We ran DD-PBE0 on HSE06 geometries on Cl on O's site next to Ga on Zr's site in monoclinic ZrO2 (space group P21/c) (charge -1, spin 1/2, on the O site with 3 Zr at a mean 2.09 Å, about C1 symmetry, nucleus: Zr with 6 O at 2.12 to 2.29 Å and 1 Cl at 2.51 Å, with the most spin) (remark: not checked against measurements; this charge is never the stable one) and found that its ⁹¹Zr nuclear quadrupole coupling constant (NQCC) is -20.6 MHz.